Simulation summary

amorphous InGaZnO4 of low density (5.24 g/cm³), O atom (bonded to 1 In, 1 Ga and 1 Zn; 3.85 Å from the defect) at interstitial H (charge +1; as a hydroxyl; nearest metals Ga at 2.5 Å, Zn at 2.7 Å, In at 2.9 Å, Ga at 3.0 Å and In at 3.0 Å) by DFT-r2SCAN (remark: not checked against measurements; a learned potential made the glass; without the cell's charged background, about 0.2 eV higher per unit of positive charge; with the core hole its sign may differ) -> O 1s XPS binding energy shift (initial-state approximation) referenced to the mean of all O sites in the defect-free film 0.01 eV, ΔEB(O 1s, initial state) with respect to the same site in the defect-free cell 0.10 eV